DFT results

aqueous conversion of [TaF5(H2O)2] (capped octahedral, singlet) to [TaF5(H2O)] (octahedral, singlet), balanced with H2O(l) by ωB97M-V/SMD//B3LYP-D4 with no outer waters (remark: not checked against measurements) => standard Gibbs energy change (ΔG°, 25 °C) -20.0 kJ/mol
pristine (001) facet of C54-type TiSi2, S atom (in SH; bonded to H, and to Si and Ti of the surface) of reacted H2S (split into SH (on Si and Ti) and H (on Si and Ti)), surface coverage 0.64 nm⁻² by r²SCAN+rVV10 (remark: the thin slab distorts; the surface is metastable, as it has a lower form; other products may be lower) => internuclear distance of the sulfur-hydrogen bond 1.35 angstrom, sulfur–silicon bond distance to the surface 2.34 angstrom, sulfur–titanium bond distance to the surface 2.57 angstrom, vertical distance above the highest heavy atom of the adsorbate-free surface 2.0 angstrom